At the LDA+U level, CoIrAl2O8 (space group Immm, no. 71) shows a near-Fermi-level density of states (DOS, window half-width ≈ 0.4 eV) of 0.347 states/eV per atom, an electron spin polarization in an energy window around E_F of -9.58 % and a maximum local spin moment of 0.785 μ_B.
At the BEEF-vdW level, Sr2YCu3O6 (space group P4/mmm, no. 123) shows a near-Fermi-level density of states (DOS, window half-width ≈ 0.4 eV) of 0.285 states/eV per atom.